Task: estimate the r²SCAN with HSE06 band edges result for a LaCu$_2$ contact to β-Ga$_2$O$_3$ (100) (remark: this method failed its lab check).
Answer: electron barrier 0.11 eV and hole barrier 4.08 eV

Q: What does r²SCAN+rVV10 give for HfO$_2$ (100) [Pca2$_1$] covered by LaCu$_2$ (0001) [P6/mmm]?
A: The shortest distance across is 2.31 Å and the interface dipole is -1.04 eV.